| Formula | Symmetry | Method | Total magnetic moment per atom [μB/atom] |
|---|---|---|---|
| Cl₄CrI₂W | #2 | r²SCAN+U | 0.00 |
| La₃SbSe₂ | #194 | r²SCAN+rVV10 | 0.00 |
| SrNiO₃ (strontium nickelate) | #62 | r2SCAN | 0.00 |
| SnBi2 | R3m | r2SCAN | 0.00 |
| Ir₁₃Nb₅Pd₂ | #139 | r2SCAN | 0.00 |
| GdHO (gadolinium oxyhydride) | #216 | PBE | 0.00 |
| AgCuIn₂S₄ | #82 | HSE06 | 0.00 |
| Cu₃S₃Y | #148 | HSE06 | 0.00 |
| Ga2SnBi2 | R-3m | r2SCAN | 0.00 |
| Cl₆Cs₃In | #14 | r²SCAN+rVV10 | 0.00 |
| Rb2MnF5 | P4/mmm | r²SCAN+U | 0.00 |
| NaMgAlF6 | P21 | r2SCAN | 0.00 |